With SevenNet-l3i5 (machine-learned potential), we obtain for ordered Mo1.5W1.5Sn (space group R-3) an elastic tensor component C44 of 77.73 GPa, a polycrystalline Poisson's ratio ν (Hill average) of 0.365, a longitudinal wave velocity of the polycrystalline aggregate of 4.644 km s⁻¹, a transverse sound velocity vt of the polycrystalline aggregate of 2.143 km s⁻¹ and a Debye temperature from elastic constants of 279.8 K.
With LDA, we obtain for GaAlAsSb (space group P3m1) (in the GaAlPSb lattice) an elastic tensor component C44 of 28.40 GPa, a polycrystalline Poisson's ratio ν (Hill average) of 0.301, a longitudinal wave velocity of the polycrystalline aggregate of 4.973 km s⁻¹, a transverse sound velocity vt of the polycrystalline aggregate of 2.652 km s⁻¹ and a Debye temperature from elastic constants of 306.3 K.
With PET-OMat-S (machine-learned potential), we obtain for CuCoRhF6 (space group P312) an elastic tensor component C44 of 10.81 GPa, a polycrystalline Poisson's ratio ν (Hill average) of 0.406, a longitudinal wave velocity of the polycrystalline aggregate of 4.011 km s⁻¹, a transverse sound velocity vt of the polycrystalline aggregate of 1.593 km s⁻¹ and a Debye temperature from elastic constants of 231.7 K.
Calculations on Sc3Tl (space group Pm-3m) with optPBE-vdW yield an elastic tensor component C44 of 30.21 GPa, a polycrystalline Poisson's ratio ν (Hill average) of 0.311, a longitudinal wave velocity of the polycrystalline aggregate of 3.984 km s⁻¹, a transverse sound velocity vt of the polycrystalline aggregate of 2.088 km s⁻¹ and a Debye temperature from elastic constants of 243.7 K.
Calculations on In4NP2Sb (space group P3m1) with PET-OMat-S (machine-learned potential) yield an elastic tensor component C44 of 19.46 GPa, a polycrystalline Poisson's ratio ν (Hill average) of 0.327, an empirically predicted hardness HV of 3.186 GPa, a longitudinal wave velocity of the polycrystalline aggregate of 3.941 km s⁻¹, a transverse sound velocity vt of the polycrystalline aggregate of 1.999 km s⁻¹ and a Debye temperature from elastic constants of 225.7 K.
Calculations on Lu2Si2O7 (space group Fd-3m) with PBEsol yield an elastic tensor component C44 of 138.6 GPa, a polycrystalline Poisson's ratio ν (Hill average) of 0.247, a longitudinal wave velocity of the polycrystalline aggregate of 7.389 km s⁻¹, a transverse sound velocity vt of the polycrystalline aggregate of 4.282 km s⁻¹ and a Debye temperature from elastic constants of 661.0 K.
Calculations on NbMnAl (space group P63/mmc) with r²SCAN (remark: doubtful) yield an elastic tensor component C44 of 52.13 GPa, a μ_orb of the most magnetic element of 0.023 Bohr magnetons, a polycrystalline Poisson's ratio ν (Hill average) of 0.263, a longitudinal wave velocity of the polycrystalline aggregate of 5.955 km s⁻¹, a transverse sound velocity vt of the polycrystalline aggregate of 3.379 km s⁻¹ and a Debye temperature from elastic constants of 446.9 K.
Calculations on Zr2NiAs2 (space group P63/mmc) with PET-OMat-S (machine-learned potential) yield an elastic tensor component C44 of 75.58 GPa, a polycrystalline Poisson's ratio ν (Hill average) of 0.310, a longitudinal wave velocity of the polycrystalline aggregate of 5.281 km s⁻¹, a transverse sound velocity vt of the polycrystalline aggregate of 2.768 km s⁻¹ and a Debye temperature from elastic constants of 352.6 K.